Simulation summary

monoclinic Cu2Mn3O8 (C2/m) by r2SCAN+U -> DOS effective mass md* of the conduction band 5.5 m_e, effective DOS Nc (T = 300 K) 3.2e+20 cm^-3, energy difference from the first conduction band to the next with the same spin 0.09 eV, mh 8.9 m_e, valence band DOS mass 8.3 m_e, hole effective density of states (Nv) at 300 K 6e+20 cm^-3
orthorhombic ordered K0.5Na0.5C (Pnma) by r2SCAN+SOC -> valence-band spin splitting 0.00 meV, spin-splitting parameter α of the valence band 0.00 eV Å, energy separation of the spin-split conduction bands 0.00 meV, CB spin-splitting coefficient α 0.00 eV Å
monoclinic FrCuCrTe3 (P21/m) by r2SCAN+rVV10 -> N(EF) 0.26 per eV per atom
C8H12MnN2O4S (Pmc21) by r2SCAN+rVV10 shifted to the HSE06 gap -> photon energy at which the direct absorption coefficient reaches 1 μm⁻¹ 5.14 eV, calculated blueshift of the absorption onset from the bandgap 0.49 eV, photon energy at which the direct absorption coefficient reaches 10 μm⁻¹ 6.26 eV, coefficient of direct absorption for 589 nm light 0.00 per μm, ideal solar conversion efficiency of a 0.5 micron thick PV cell without phonon-assisted absorption 0.0 %